First-principles data

- HfZrAg2Cu2Al2 (space group P-4m2): PET-OMAD-S (machine-learned potential) E_f -0.23 eV per atom
- hexagonal VRuGe (space group P-6m2): DFT-LDA E_f -0.26 eV per atom